DFT results

When tetragonal Ti2SiGeO8 (space group I-4m2) (at the lattice parameters of Zr2SiGeO8) is calculated with DFT-PBEsol, the harmonic mean of the directional hole effective masses is 2.502 m₀ and the median optical transition energy is 4.871 eV.